Simulation summary

* Cr3Si-type Mo3Sn, Y substituting for Sn, 1 in 8: r²SCAN density of states within about 0.4 eV of the Fermi level 0.566 states/eV per atom
* Hf2MnIr (Fm-3m, cubic), Ni substituting for Ir, 1 in 8: mBEEF density of states within about 0.4 eV of the Fermi level 0.257 states/eV per atom, spin polarisation near the Fermi level 5.77 %
* MnPd5Ni6 (Pmm2): GGA-PBEsol (remark: doubtful) density of states within about 0.4 eV of the Fermi level 1.504 states/eV per atom, spin polarisation near the Fermi level -39.41 %
* YSc3Zn8 (P3m1, trigonal), neutral Zn-on-Sc antisite (next to 3 Sc, 1 Y and 12 Zn), 36-atom cell: HSE density of states within about 0.4 eV of the Fermi level 0.489 states/eV per atom
* HfNb5C4 (P-1, triclinic), neutral C monovacancy (next to 2 Hf and 4 Nb), 30-atom cell: r²SCAN-L density of states within about 0.4 eV of the Fermi level 0.513 states/eV per atom
* Ti8AlC4 (I4/m, tetragonal), neutral Ti monovacancy (site 2 of 2), 26-atom cell: MS0 density of states within about 0.4 eV of the Fermi level 0.594 states/eV per atom
* PtGaGe (F-43m, cubic): BEEF-vdW density of states within about 0.4 eV of the Fermi level 0.325 states/eV per atom
* Y2Cu2GeSn (P3m1, trigonal), neutral Sn monovacancy, 24-atom cell: GGA-PBEsol density of states within about 0.4 eV of the Fermi level 0.403 states/eV per atom